We ran r2SCAN with HSE06's shift on a-Si<sub>26</sub>B<sub>12.8</sub>O<sub>41</sub>N<sub>20.2</sub> (remark: a learned potential made the glass) and found that its calculated Tauc-plot optical bandgap is 5.19 eV and its n (λ = 633 nm) is 1.624.
We ran r2SCAN with HSE06's shift on amorphous 44.9La$_{2}$O$_{3}$–37.7ZrO$_{2}$–17.4HfO$_{2}$ (mol%) (remark: a learned potential made the glass) and found that its calculated Tauc-plot optical bandgap is 5.16 eV and its n (λ = 633 nm) is 2.107.
We ran r2SCAN with HSE06's shift on amorphous Mg50Zr50 oxide (remark: a learned potential made the glass) and found that its calculated Tauc-plot optical bandgap is 5.29 eV and its n (λ = 633 nm) is 1.991.
When amorphous Ge64Zr21Zn9Bi6 oxide is calculated with r2SCAN with HSE06's shift (remark: a learned potential made the glass), the calculated Tauc-plot optical bandgap is 4.69 eV and the n (λ = 633 nm) is 1.849.
We ran r2SCAN with HSE06's shift on amorphous 96.9HfO$_{2}$–3.1Al$_{2}$O$_{3}$ (mol%) (remark: a learned potential made the glass) and found that its calculated Tauc-plot optical bandgap is 5.55 eV and its n (λ = 633 nm) is 2.076.
When amorphous 34.4Ta$_{2}$O$_{5}$–29.5Sc$_{2}$O$_{3}$–36.1HfO$_{2}$ (mol%) is calculated with r2SCAN with HSE06's shift (remark: a learned potential made the glass), the calculated Tauc-plot optical bandgap is 4.91 eV and the n (λ = 633 nm) is 2.111.
When amorphous La34Hf31Zr25Si10 oxide is calculated with r2SCAN with HSE06's shift (remark: a learned potential made the glass), the calculated Tauc-plot optical bandgap is 5.43 eV and the n (λ = 633 nm) is 2.039.
When amorphous 52.4SiO$_{2}$–19Ta$_{2}$O$_{5}$–28.6ZrO$_{2}$ (mol%) is calculated with r2SCAN with HSE06's shift (remark: a learned potential made the glass), the calculated Tauc-plot optical bandgap is 5.23 eV and the n (λ = 633 nm) is 1.813.
We ran r2SCAN with HSE06's shift on a-Hf$_{0.61}$Zr$_{0.23}$Si$_{0.16}$O$_{1.021}$N$_{0.653}$ (remark: a learned potential made the glass) and found that its calculated Tauc-plot optical bandgap is 3.59 eV and its n (λ = 633 nm) is 2.332.
When amorphous As48Te52 is calculated with r2SCAN with HSE06's shift (remark: a learned potential made the glass; this method failed a lab check: Tauc gap, between like materials), the calculated Tauc-plot optical bandgap is 0.656 eV.
When a-SiO$_{2}$ is calculated with r2SCAN with HSE06's shift (remark: a learned potential made the glass), the calculated Tauc-plot optical bandgap is 8.11 eV and the n (λ = 633 nm) is 1.456.
We ran r2SCAN with HSE06's shift on amorphous Zr58Hf42 oxynitride with 30% N (remark: a learned potential made the glass) and found that its calculated Tauc-plot optical bandgap is 3.50 eV and its n (λ = 633 nm) is 2.405.
When a-Si$_{0.95}$Mg$_{0.05}$O$_{0.876}$N$_{0.716}$ is calculated with r2SCAN with HSE06's shift (remark: a learned potential made the glass), the calculated Tauc-plot optical bandgap is 4.93 eV and the n (λ = 633 nm) is 1.737.
We ran r2SCAN with HSE06's shift on a-Al$_{0.93}$Si$_{0.07}$O$_{0.969}$N$_{0.377}$ (remark: a learned potential made the glass) and found that its calculated Tauc-plot optical bandgap is 4.65 eV and its n (λ = 633 nm) is 1.785.
We ran r2SCAN with HSE06's shift on amorphous 61TiO$_{2}$–39HfO$_{2}$ (mol%) (remark: a learned potential made the glass) and found that its calculated Tauc-plot optical bandgap is 4.11 eV and its n (λ = 633 nm) is 2.306.
When a-Ag$_{5}$Te$_{66}$S$_{29}$ is calculated with r2SCAN with HSE06's shift (remark: a learned potential made the glass; this method failed a lab check: Tauc gap, between like materials), the calculated Tauc-plot optical bandgap is 0.473 eV.
We ran r2SCAN with HSE06's shift on amorphous Si75Mg25 oxynitride with 46% N (remark: a learned potential made the glass) and found that its calculated Tauc-plot optical bandgap is 5.10 eV and its n (λ = 633 nm) is 1.781.
We ran r2SCAN with HSE06's shift on a-Al$_{0.6}$La$_{0.28}$Hf$_{0.06}$Zr$_{0.06}$O$_{0.716}$N$_{0.563}$ (remark: a learned potential made the glass) and found that its calculated Tauc-plot optical bandgap is 3.85 eV and its n (λ = 633 nm) is 2.118.
We ran r2SCAN with HSE06's shift on amorphous Si63Ca37 oxynitride with 52% N (remark: a learned potential made the glass) and found that its calculated Tauc-plot optical bandgap is 4.98 eV and its n (λ = 633 nm) is 1.854.
When a-Al$_{0.8}$Si$_{0.12}$Y$_{0.08}$O$_{0.796}$N$_{0.509}$ is calculated with r2SCAN with HSE06's shift (remark: a learned potential made the glass), the calculated Tauc-plot optical bandgap is 4.59 eV and the n (λ = 633 nm) is 1.866.
When amorphous 55.2Ta$_{2}$O$_{5}$–27.2TiO$_{2}$–12.8WO$_{3}$–4.8Bi$_{2}$O$_{3}$ (mol%) is calculated with r2SCAN with HSE06's shift (remark: a learned potential made the glass), the calculated Tauc-plot optical bandgap is 4.24 eV and the n (λ = 633 nm) is 2.184.
We ran r2SCAN with HSE06's shift on amorphous Sn80Hf20 oxide (remark: a learned potential made the glass) and found that its calculated Tauc-plot optical bandgap is 2.76 eV and its n (λ = 633 nm) is 2.064.
We ran r2SCAN with HSE06's shift on amorphous 48.2BaO–20.5La$_{2}$O$_{3}$–31.3SiO$_{2}$ (mol%) (remark: a learned potential made the glass) and found that its calculated Tauc-plot optical bandgap is 5.03 eV and its n (λ = 633 nm) is 1.868.
When amorphous 73.9In$_{2}$O$_{3}$–13.9WO$_{3}$–12.2HfO$_{2}$ (mol%) is calculated with r2SCAN with HSE06's shift (remark: a learned potential made the glass), the calculated Tauc-plot optical bandgap is 2.86 eV and the n (λ = 633 nm) is 2.109.